Simulation summary

Calculations on the reaction OH* + Si(OH)(OtBu)3 → C12H27O4Si* + H2O (Si(OH)(OtBu)3 = tris(tert-butoxy)(hydroxy)silane) on amorphous SiO<sub>2</sub> with a methylated surface, used as a model of SiOCH, having 2.8 Si-CH<sub>3</sub> and 1.4 OH per square nanometer (1.45 nm² cell) with ωB97M-V//r2SCAN+rVV10 (remark: not checked against measurements; one patch of a glass that a learned potential made; the slab may have a lower form) yield a reaction energy (from the separated reactants to the adsorbed products) of -1.03 eV, a reaction energy (from the separated reactants to the separated products) of -0.71 eV, a reaction energy (from the separated reactants to the separated products, with the surface annealed) of -0.82 eV and a desorption energy of the gaseous product of 0.33 eV.